Computed values

## bixbyite indium oxide (Ia-3, cubic), (111) slab, terminated by 3 O over 3 O and 3 O, from the bulk band edges
HSE06 results
ionization potential (IP): 7.56 eV
experimental value: In2O3 (Ia-3): ionisation energy 8.15 eV

## Y3Au3Sb4 (I-43d, cubic), (100) slab, terminated by a half layer of Y2Au2 over 2 Sb, from the bulk band edges
r2SCAN results
ionization potential (IP): 4.63 eV